Calculated properties

compound, case, functional, remark, shortest In-Mo distance from the solute [Å], Bader charge of the In solute [e], Voronoi volume of the In solute [Å^3]
In at the Σ13 (510)[001] symmetric tilt grain boundary in bcc Mo, "site of lowest segregation energy, one solute atom per 0.76 nm²", r2SCAN, -, 2.98, 0.01, 20.1
In at the coincidence boundary between Mo (110) and TiN (001), "lowest-energy site, one solute atom per 0.84 nm², 12:10 surface unit cell match, twist angle 26.2°, TiN strain -1.9% and -4.1%", r2SCAN, "an idealized interface, with no sites tried inside the TiN", 2.79, 0.04, 18.9